Simulation summary

crystal; space group; method; formation energy [eV/atom]; lab value
V4O7F5; P1; r2SCAN+U; -2.57; -
CuCo4InS8 (copper cobalt indium sulfide); F-43m, cubic; r²SCAN; -0.55; -
ordered MgTe0.25Se0.75; R3m, rhombohedral; r2SCAN+rVV10; -1.32; -
Na-Hg-Tl compound Na3Hg4Tl2; Cccm, orthorhombic; r²SCAN; -0.24; -
Fe4Ge3As; Pm; r²SCAN; 0.03; -
TiNb2O6; Pmn21; r²SCAN; -2.97; -
tialite (dialuminium titanium pentaoxide); -; r2SCAN+U; -3.34; formation enthalpy = -2625.5 kJ/mol (298 K)
Te2Se; P6_3mc, hexagonal; r2SCAN+rVV10; 0.04; -